Calculated properties

yttrium tritelluride (010) surface (Cmcm), terminated by 2 Te, with Y beneath by r²SCAN+rVV10 -> work function φ 5.0 eV
Al4Y2Sr6O15 (C2), Mg dopant on an Al site, 4c (0.19, 0.05, 0.76) by r²SCAN with HSE06 band edges -> unpaired electron number in the q = +1 state 0.00, unpaired electron number in the q = 0 state 1, unpaired electron number in the q = -1 state 0.00
wurtzite gallium(III) nitride (P63mc), diffusion of Ga-site Y via Ga vacancies, 3- charge state by HSE06 -> ΔEm for migration in the (0 0 1) plane 2.51 eV, highest saddle-point energy for solute jumps 0.36 eV
AlIn2As3 (I-4m2), C dopant on an As site, Wyckoff position 4f (0, 0.5, 0.57), growth conditions most favorable for the defect by r²SCAN+rVV10 with HSE06 band edges -> E_f(q = 0, EF = E_VBM) 2.56 eV, E_f(q = -1, EF = E_VBM) 2.60 eV